Within HSE06 on r²SCAN geometries, interstitial H (charge 0; as H on metal; nearest metals Zn at 1.6 Å, In at 2.0 Å, Zn at 2.5 Å, Zn at 2.7 Å and Ga at 3.0 Å) in amorphous InGaZnO4 (remark: not checked against measurements; a learned potential made the glass; the structure isn't a minimum in HSE06; this form is never the stable one in HSE06) is found to have a square root of the second central moment of the full EPR spectrum due to In, Ga and H hyperfine interactions of 32.9 mT, an RMS field spread σB of the whole In, Ga and H EPR hyperfine pattern about its center of gravity (largest single-nucleus contribution excluded) of 13.0 mT and a spin delocalization (participation ratio, fraction of the ~170-atom cell) of 0.056.